Relaxed structures from a DFT study of the gas-phase reaction Si(OCH3)3(CH2CH2CH3) + SiCl(OSiH3)3 → SiCl(OCH3)2(CH2CH2CH3) + Si(OCH3)(OSiH3)3; second reactant: a molecular model of a chloride, surface modeled: silica

They can include metastable forms and fragments. Learned potentials proposed many of the starting structures.

A free molecule (5 C, 1 Cl, 13 H, 2 O and 1 Si atoms, singlet), relaxed in ωB97X-D3(BJ):
22
pbc="F F F"
C 3.332 -0.861 0.131
H 3.232 -1.822 0.662
H 4.107 -0.982 -0.642
H 3.696 -0.116 0.858
C 1.998 -0.428 -0.477
H 1.67 -1.172 -1.223
H 2.131 0.516 -1.03
C 0.891 -0.249 0.571
H 1.192 0.504 1.322
H 0.727 -1.191 1.125
Si -0.738 0.261 -0.133
Cl -0.514 2.081 -1.099
O -1.914 0.454 0.981
C -1.957 1.494 1.944
H -1.099 1.437 2.635
H -1.956 2.484 1.459
H -2.883 1.384 2.528
O -1.229 -0.853 -1.205
C -2.434 -0.749 -1.949
H -3.309 -0.716 -1.28
H -2.43 0.156 -2.579
H -2.513 -1.634 -2.599

The products' complex (6 C, 1 Cl, 25 H, 6 O and 5 Si atoms, singlet), relaxed in ωB97X-D3(BJ):
43
pbc="F F F"
C 3.228 -3.117 -0.65
H 3.742 -2.264 -0.177
H 3.122 -3.904 0.116
H 3.882 -3.508 -1.445
C 1.865 -2.698 -1.199
H 2.003 -1.937 -1.986
H 1.382 -3.558 -1.694
C 0.933 -2.143 -0.113
H 0.758 -2.902 0.67
H 1.385 -1.274 0.392
Si -0.72 -1.628 -0.732
O 1.135 1.136 0.458
C 2.006 1.496 -0.604
H 1.446 1.718 -1.526
H 2.617 2.373 -0.333
H 2.676 0.645 -0.802
O -1.528 -2.94 -1.265
C -2.614 -2.996 -2.171
H -3.547 -2.648 -1.695
H -2.75 -4.042 -2.482
H -2.421 -2.38 -3.064
O -1.524 -0.828 0.442
C -2.874 -0.404 0.312
H -3.067 0.369 1.069
H -3.56 -1.251 0.476
H -3.061 0.035 -0.682
Si -0.617 0.076 3.214
H 0.396 -0.874 2.701
H -0.23 0.491 4.588
H -1.953 -0.563 3.278
O -0.697 1.439 2.301
Si -0.094 2.085 0.954
Cl -0.564 -0.348 -2.361
O -1.252 2.234 -0.162
Si -1.652 3.046 -1.525
H -2.773 2.331 -2.18
H -2.083 4.426 -1.184
H -0.496 3.119 -2.455
O 0.465 3.587 1.253
Si 1.518 4.246 2.326
H 1.027 5.591 2.712
H 2.856 4.376 1.692
H 1.635 3.387 3.533

The reactants' complex (6 C, 1 Cl, 25 H, 6 O and 5 Si atoms, singlet), relaxed in ωB97X-D3(BJ):
43
pbc="F F F"
C 2.17 1.755 3.21
H 2.717 2.196 2.361
H 2.772 0.912 3.589
H 2.113 2.514 4.006
C 0.78 1.287 2.778
H 0.24 0.88 3.651
H 0.187 2.152 2.436
C 0.822 0.234 1.661
H 1.332 0.635 0.771
H 1.413 -0.642 1.982
Si -0.864 -0.343 1.179
O -1.657 -1.077 2.423
C -1.135 -2.243 3.034
H -0.859 -3.006 2.285
H -0.241 -2.011 3.639
H -1.903 -2.666 3.7
O -1.818 0.923 0.77
C -3.195 1.062 1.072
H -3.806 0.358 0.481
H -3.389 0.885 2.141
H -3.5 2.089 0.815
O -0.72 -1.416 -0.064
C -1.883 -1.977 -0.657
H -1.572 -2.772 -1.35
H -2.436 -1.214 -1.229
H -2.552 -2.409 0.107
Si 1.914 -2.342 -1.089
H 0.814 -3.153 -1.659
H 1.937 -2.43 0.387
H 3.204 -2.869 -1.607
O 1.823 -0.769 -1.567
Si 0.935 0.248 -2.432
Cl -0.35 -0.814 -3.636
O 1.886 1.122 -3.403
Si 2.511 0.96 -4.917
H 2.958 -0.439 -5.138
H 3.667 1.881 -5.027
H 1.486 1.317 -5.929
O 0.079 1.231 -1.488
Si -1.197 2.25 -1.741
H -0.959 2.953 -3.031
H -1.254 3.249 -0.654
H -2.47 1.502 -1.86
